Simulation summary

InGaZnO4 (R3m) containing 1.4×10²¹ cm⁻³ of Sn_Ga defects (11.1% of Ga sites), crystalline, Ga and Zn in distinct layers, ordered neutral dopants, lattice constants fixed at pristine r2SCAN values, SOC neglected by LAK on r²SCAN geometries (remark: the same calculation in HSE06 missed its lab check) => theoretical change in Eg on adding as many electrons to the undoped host in jellium 0.017 eV, absorption-edge upshift ΔE (undoped host + jellium, same electron concentration n) 1.343 eV, electron optical effective mass (undoped host, same electron concentration, jellium background) 0.465 m_0, intraband plasma frequency of the pure host at equal electron doping with a homogeneous neutralizing background 2.01 eV
selenium-doped InAs (F-43m) with a dopant concentration of 6.6×10²⁰ atoms/cm³ (3.7% of the arsenic replaced), periodically repeated neutral impurity, at the pure host's r2SCAN+rVV10 lattice constants, SOC not included by TASK on r²SCAN geometries (remark: the same calculation in HSE06 missed its lab check) => theoretical change in Eg on adding as many electrons to the undoped host in jellium -0.023 eV
bismuth-doped SiGe (F-43m) with a dopant concentration of 7.3×10²⁰ atoms/cm³ (3.12% of the germanium replaced), chemically ordered alloy, periodic neutral impurities, r2SCAN lattice of the undoped host, spin-orbit coupling neglected by DFT-r2SCAN (remark: the same calculation in HSE06 missed its lab check) => theoretical change in Eg on adding as many electrons to the undoped host in jellium -0.008 eV, electron optical effective mass (undoped host, same electron concentration, jellium background) 0.369 m_0, intraband plasma frequency of the pure host at equal electron doping with a homogeneous neutralizing background 1.65 eV
silicon-doped GaAs (F-43m) with a dopant concentration of 6.9×10²⁰ atoms/cm³ (3.12% of the arsenic replaced), periodically doped with neutral impurities, r2SCAN cell parameters from before doping, excluding SOC by LAK on r²SCAN geometries (remark: the same calculation in HSE06 missed its lab check) => theoretical Eg(charged) − Eg(neutral) for the undoped host with as many holes in jellium 0.000 eV, optical band gap widening (undoped host, same hole concentration, jellium background) 0.414 eV, conductivity effective mass of the undoped host with an equal hole concentration in jellium 0.427 m_0, unscreened plasma frequency ħω_p (undoped host, same hole density, compensating jellium) 1.49 eV
Zn-doped GaN (P63mc, 2.78% of Ga sites substituted, 1.2×10²¹ cm⁻³), periodically doped with neutral impurities, r2SCAN cell parameters from before doping, excluding SOC by DFT-r2SCAN (remark: the same calculation in HSE06 missed its lab check) => theoretical Eg(charged) − Eg(neutral) for the undoped host with as many holes in jellium 0.029 eV, optical band gap widening (undoped host, same hole concentration, jellium background) 0.312 eV, conductivity effective mass of the undoped host with an equal hole concentration in jellium 1.46 m_0, unscreened plasma frequency ħω_p (undoped host, same hole density, compensating jellium) 1.07 eV
monoclinic β-Ga2O3 (C2/m) with 5.56% of the O atoms replaced by F (3.2×10²¹ cm⁻³), periodically repeated neutral dopants, site with 3 Ga neighbors (1 tetrahedrally coordinated), r2SCAN lattice constants of the pristine host, site symmetry m, no SOC by LAK on r²SCAN geometries (remark: the same calculation in HSE06 missed its lab check; another form is close in energy, and other methods may prefer it) => theoretical change in Eg on adding as many electrons to the undoped host in jellium -0.023 eV, absorption-edge upshift ΔE (undoped host + jellium, same electron concentration n) 1.880 eV, electron optical effective mass (undoped host, same electron concentration, jellium background) 0.585 m_0, intraband plasma frequency of the pure host at equal electron doping with a homogeneous neutralizing background 2.73 eV
InGaZnO4 (R3m) with Si on 11.1% of the In sites (1.4×10²¹ cm⁻³), crystal with Ga and Zn in separate layers, periodic array of neutral dopants, at the undoped r2SCAN lattice, no spin-orbit coupling by TASK on r²SCAN geometries (remark: the same calculation in HSE06 missed its lab check) => theoretical change in Eg on adding as many electrons to the undoped host in jellium -0.034 eV, absorption-edge upshift ΔE (undoped host + jellium, same electron concentration n) 1.243 eV, electron optical effective mass (undoped host, same electron concentration, jellium background) 0.473 m_0, intraband plasma frequency of the pure host at equal electron doping with a homogeneous neutralizing background 1.99 eV
P-4m2 phase of Si3Ge with indium substituted for 2.08% of its silicon atoms (7.5×10²⁰ dopants per cm³), ordered alloy, periodic array of neutral dopants, site beside 2 Si and 2 Ge, at the undoped r2SCAN lattice, site symmetry mm2, no spin-orbit coupling by DFT-r2SCAN (remark: the same calculation in HSE06 missed its lab check; another form is close in energy, and other methods may prefer it) => theoretical Eg(charged) − Eg(neutral) for the undoped host with as many holes in jellium 0.016 eV, conductivity effective mass of the undoped host with an equal hole concentration in jellium 0.345 m_0, unscreened plasma frequency ħω_p (undoped host, same hole density, compensating jellium) 1.74 eV
beryllium-doped GaAs (F-43m) with a dopant concentration of 3.4×10²⁰ atoms/cm³ (1.56% of the gallium replaced), periodically doped with neutral impurities, r2SCAN cell parameters from before doping, excluding SOC by DFT-r2SCAN (remark: the same calculation in HSE06 missed its lab check) => theoretical Eg(charged) − Eg(neutral) for the undoped host with as many holes in jellium 0.003 eV, optical band gap widening (undoped host, same hole concentration, jellium background) 0.287 eV, conductivity effective mass of the undoped host with an equal hole concentration in jellium 0.397 m_0, unscreened plasma frequency ħω_p (undoped host, same hole density, compensating jellium) 1.09 eV
InGaZnO4 (R3m) containing 3.1×10²¹ cm⁻³ of Si_Ga defects (25% of Ga sites), crystalline, Ga and Zn in distinct layers, ordered neutral dopants, lattice constants fixed at pristine r2SCAN values, SOC neglected by HSE06 on r²SCAN geometries (remark: this method missed its lab check) => theoretical change in Eg on adding as many electrons to the undoped host in jellium -0.244 eV, absorption-edge upshift ΔE (undoped host + jellium, same electron concentration n) 1.878 eV, electron optical effective mass (undoped host, same electron concentration, jellium background) 0.610 m_0, intraband plasma frequency of the pure host at equal electron doping with a homogeneous neutralizing background 2.63 eV
ZnO (P63mc) with Ga on 6.25% of the Zn sites (2.6×10²¹ cm⁻³), periodic array of neutral dopants, at the undoped r2SCAN lattice, no spin-orbit coupling by TASK on r²SCAN geometries (remark: the same calculation in HSE06 missed its lab check) => theoretical change in Eg on adding as many electrons to the undoped host in jellium -0.145 eV, absorption-edge upshift ΔE (undoped host + jellium, same electron concentration n) 1.833 eV, electron optical effective mass (undoped host, same electron concentration, jellium background) 0.556 m_0, intraband plasma frequency of the pure host at equal electron doping with a homogeneous neutralizing background 2.56 eV
phosphorus-doped SiGe (F-43m) with a dopant concentration of 3.7×10²⁰ atoms/cm³ (1.56% of the silicon replaced), chemically ordered alloy, periodic neutral impurities, r2SCAN lattice of the undoped host, spin-orbit coupling neglected by HSE06 on r²SCAN geometries (remark: this method missed its lab check) => theoretical change in Eg on adding as many electrons to the undoped host in jellium -0.015 eV, electron optical effective mass (undoped host, same electron concentration, jellium background) 0.324 m_0, intraband plasma frequency of the pure host at equal electron doping with a homogeneous neutralizing background 1.25 eV
tellurium-doped GaAs (F-43m) with a dopant concentration of 6.9×10²⁰ atoms/cm³ (3.12% of the arsenic replaced), periodically doped with neutral impurities, r2SCAN cell parameters from before doping, excluding SOC by DFT-r2SCAN (remark: the same calculation in HSE06 missed its lab check) => theoretical change in Eg on adding as many electrons to the undoped host in jellium -0.004 eV
P-4m2 phase of Si3Ge with aluminum substituted for 3.12% of its germanium atoms (3.8×10²⁰ dopants per cm³), chemically ordered alloy, periodic neutral impurities, r2SCAN lattice of the undoped host, spin-orbit coupling neglected by TASK on r²SCAN geometries (remark: the same calculation in HSE06 missed its lab check) => theoretical Eg(charged) − Eg(neutral) for the undoped host with as many holes in jellium 0.008 eV, conductivity effective mass of the undoped host with an equal hole concentration in jellium 0.295 m_0, unscreened plasma frequency ħω_p (undoped host, same hole density, compensating jellium) 1.33 eV
2H-WS2 (space group P63/mmc) with V replacing 4.17% of the W atoms (7.7×10²⁰ cm⁻³), neutral dopants periodically arranged in the layered bulk, cell fixed to the undoped r2SCAN+rVV10 one, spin-orbit interaction omitted by LAK on r²SCAN+rVV10 geometries (remark: the same calculation in HSE06 missed its lab check) => theoretical Eg(charged) − Eg(neutral) for the undoped host with as many holes in jellium 0.003 eV, conductivity effective mass of the undoped host with an equal hole concentration in jellium 0.777 m_0, unscreened plasma frequency ħω_p (undoped host, same hole density, compensating jellium) 1.17 eV
silicon (space group Fd-3m) substitutionally doped with gallium to 3.9×10²⁰ atoms/cm³ (0.781 atomic percent), periodically doped with neutral impurities, r2SCAN cell parameters from before doping, excluding SOC by LAK on r²SCAN geometries (remark: the same calculation in HSE06 missed its lab check) => theoretical Eg(charged) − Eg(neutral) for the undoped host with as many holes in jellium 0.008 eV, conductivity effective mass of the undoped host with an equal hole concentration in jellium 0.361 m_0, unscreened plasma frequency ħω_p (undoped host, same hole density, compensating jellium) 1.22 eV
P-4m2 phase of Si3Ge with indium substituted for 1.04% of its silicon atoms (3.8×10²⁰ dopants per cm³), ordered alloy, periodic array of neutral dopants, site beside 2 Si and 2 Ge, at the undoped r2SCAN lattice, site symmetry mm2, no spin-orbit coupling by DFT-r2SCAN (remark: the same calculation in HSE06 missed its lab check; another form is close in energy, and other methods may prefer it) => theoretical Eg(charged) − Eg(neutral) for the undoped host with as many holes in jellium 0.008 eV, conductivity effective mass of the undoped host with an equal hole concentration in jellium 0.324 m_0, unscreened plasma frequency ħω_p (undoped host, same hole density, compensating jellium) 1.27 eV
3C-SiC:Te (F-43m, 0.926% of Si sites, [Te] = 4.5×10²⁰ cm⁻³), periodically doped with neutral impurities, r2SCAN cell parameters from before doping, excluding SOC by LAK on r²SCAN geometries (remark: the same calculation in HSE06 missed its lab check) => theoretical change in Eg on adding as many electrons to the undoped host in jellium -0.030 eV, electron optical effective mass (undoped host, same electron concentration, jellium background) 0.356 m_0, intraband plasma frequency of the pure host at equal electron doping with a homogeneous neutralizing background 1.86 eV
GaN (P63mc) with Mg on 2.78% of the Ga sites (1.2×10²¹ cm⁻³), periodic array of neutral dopants, at the undoped r2SCAN lattice, no spin-orbit coupling by DFT-r2SCAN (remark: the same calculation in HSE06 missed its lab check) => theoretical Eg(charged) − Eg(neutral) for the undoped host with as many holes in jellium 0.029 eV, optical band gap widening (undoped host, same hole concentration, jellium background) 0.312 eV, conductivity effective mass of the undoped host with an equal hole concentration in jellium 1.46 m_0, unscreened plasma frequency ħω_p (undoped host, same hole density, compensating jellium) 1.07 eV
In2O3 (Ia-3) doped on In sites at an atomic ratio Ti/(Ti + In) = 6.25% (1.9×10²¹ cm⁻³), neutral dopant in a periodic supercell, site coordinated by 6 O, undoped r2SCAN lattice parameters, site symmetry 2, without SOC by LAK on r²SCAN geometries (remark: the same calculation in HSE06 missed its lab check; another form is close in energy, and other methods may prefer it) => theoretical change in Eg on adding as many electrons to the undoped host in jellium -0.014 eV, absorption-edge upshift ΔE (undoped host + jellium, same electron concentration n) 1.671 eV, electron optical effective mass (undoped host, same electron concentration, jellium background) 0.462 m_0, intraband plasma frequency of the pure host at equal electron doping with a homogeneous neutralizing background 2.39 eV
4H-SiC (P63mc) with As on 6.25% of the Si sites (3.0×10²¹ cm⁻³), periodic array of neutral dopants, site beside 4 C (quasi-cubic), at the undoped r2SCAN lattice, site symmetry 3m, no spin-orbit coupling by HSE06 on r²SCAN geometries (remark: this method missed its lab check; another form is close in energy, and other methods may prefer it) => theoretical change in Eg on adding as many electrons to the undoped host in jellium -0.092 eV, electron optical effective mass (undoped host, same electron concentration, jellium background) 0.482 m_0, intraband plasma frequency of the pure host at equal electron doping with a homogeneous neutralizing background 2.94 eV
InAs (F-43m) with Ge on 3.12% of the As sites (5.6×10²⁰ cm⁻³), periodic array of neutral dopants, at the undoped r2SCAN+rVV10 lattice, no spin-orbit coupling by HSE06 on r²SCAN geometries (remark: this method missed its lab check) => theoretical Eg(charged) − Eg(neutral) for the undoped host with as many holes in jellium -0.008 eV, optical band gap widening (undoped host, same hole concentration, jellium background) 0.382 eV, conductivity effective mass of the undoped host with an equal hole concentration in jellium 0.449 m_0, unscreened plasma frequency ħω_p (undoped host, same hole density, compensating jellium) 1.31 eV
indium-doped SiGe (F-43m) with a dopant concentration of 3.7×10²⁰ atoms/cm³ (1.56% of the silicon replaced), chemically ordered alloy, periodic neutral impurities, r2SCAN lattice of the undoped host, spin-orbit coupling neglected by DFT-r2SCAN (remark: the same calculation in HSE06 missed its lab check) => theoretical Eg(charged) − Eg(neutral) for the undoped host with as many holes in jellium 0.008 eV, conductivity effective mass of the undoped host with an equal hole concentration in jellium 0.299 m_0, unscreened plasma frequency ħω_p (undoped host, same hole density, compensating jellium) 1.30 eV
F-43m 3C-SiC with P impurities filling 3.7% of the C sites (N_P = 1.8×10²¹ cm⁻³), periodically doped with neutral impurities, r2SCAN cell parameters from before doping, excluding SOC by HSE06 on r²SCAN geometries (remark: this method missed its lab check) => theoretical change in Eg on adding as many electrons to the undoped host in jellium -0.076 eV, electron optical effective mass (undoped host, same electron concentration, jellium background) 0.363 m_0, intraband plasma frequency of the pure host at equal electron doping with a homogeneous neutralizing background 2.61 eV
sulfur-doped InAs (F-43m) with a dopant concentration of 6.6×10²⁰ atoms/cm³ (3.7% of the arsenic replaced), periodically repeated neutral impurity, at the pure host's r2SCAN+rVV10 lattice constants, SOC not included by TASK on r²SCAN geometries (remark: the same calculation in HSE06 missed its lab check) => theoretical change in Eg on adding as many electrons to the undoped host in jellium -0.023 eV
F-43m 3C-SiC with Te impurities filling 6.25% of the Si sites (N_Te = 3.0×10²¹ cm⁻³), periodically doped with neutral impurities, r2SCAN cell parameters from before doping, excluding SOC by DFT-r2SCAN (remark: the same calculation in HSE06 missed its lab check) => theoretical change in Eg on adding as many electrons to the undoped host in jellium -0.056 eV, electron optical effective mass (undoped host, same electron concentration, jellium background) 0.461 m_0, intraband plasma frequency of the pure host at equal electron doping with a homogeneous neutralizing background 4.25 eV
3C-SiC:Sb (F-43m, 1.56% of Si sites, [Sb] = 7.6×10²⁰ cm⁻³), periodically doped with neutral impurities, r2SCAN cell parameters from before doping, excluding SOC by HSE06 on r²SCAN geometries (remark: this method missed its lab check) => theoretical change in Eg on adding as many electrons to the undoped host in jellium -0.034 eV, electron optical effective mass (undoped host, same electron concentration, jellium background) 0.332 m_0, intraband plasma frequency of the pure host at equal electron doping with a homogeneous neutralizing background 1.77 eV
hexagonal ZnO (P63mc) in which Ge substitutes for 2.08% of the Zn (dopant concentration 8.8×10²⁰ cm⁻³), periodically doped with neutral impurities, r2SCAN cell parameters from before doping, excluding SOC by LAK on r²SCAN geometries (remark: the same calculation in HSE06 missed its lab check) => theoretical change in Eg on adding as many electrons to the undoped host in jellium -0.015 eV, absorption-edge upshift ΔE (undoped host + jellium, same electron concentration n) 1.605 eV, electron optical effective mass (undoped host, same electron concentration, jellium background) 0.519 m_0, intraband plasma frequency of the pure host at equal electron doping with a homogeneous neutralizing background 2.16 eV
2H-WSe2 (P63/mmc) with P on 6.25% of the Se sites (2.0×10²¹ cm⁻³), bulk layered crystal, periodic array of neutral dopants, at the undoped r2SCAN+rVV10 lattice, no spin-orbit coupling by LAK on r²SCAN+rVV10 geometries (remark: the same calculation in HSE06 missed its lab check) => theoretical Eg(charged) − Eg(neutral) for the undoped host with as many holes in jellium 0.001 eV
Si3Ge (P-4m2) containing 1.5×10²¹ cm⁻³ of substitutional P_Si (4.17% of the Si sublattice), ordered alloy, periodic array of neutral dopants, site beside 4 Si, at the undoped r2SCAN lattice, site symmetry -42m, no spin-orbit coupling by TASK on r²SCAN geometries (remark: the same calculation in HSE06 missed its lab check; another form is close in energy, and other methods may prefer it) => theoretical change in Eg on adding as many electrons to the undoped host in jellium -0.044 eV
F-43m 3C-SiC with Al impurities filling 6.25% of the Si sites (N_Al = 3.0×10²¹ cm⁻³), periodically doped with neutral impurities, r2SCAN cell parameters from before doping, excluding SOC by LAK on r²SCAN geometries (remark: the same calculation in HSE06 missed its lab check) => theoretical Eg(charged) − Eg(neutral) for the undoped host with as many holes in jellium 0.082 eV, conductivity effective mass of the undoped host with an equal hole concentration in jellium 0.742 m_0, unscreened plasma frequency ħω_p (undoped host, same hole density, compensating jellium) 2.37 eV
ZnO (P63mc) with Sb on 2.78% of the Zn sites (1.2×10²¹ cm⁻³), periodic array of neutral dopants, at the undoped r2SCAN lattice, site symmetry 3m, no spin-orbit coupling by LAK on r²SCAN geometries (remark: the same calculation in HSE06 missed its lab check; another form is close in energy, and other methods may prefer it) => theoretical change in Eg on adding as many electrons to the undoped host in jellium -0.009 eV, absorption-edge upshift ΔE (undoped host + jellium, same electron concentration n) 1.313 eV, electron optical effective mass (undoped host, same electron concentration, jellium background) 0.469 m_0, intraband plasma frequency of the pure host at equal electron doping with a homogeneous neutralizing background 1.86 eV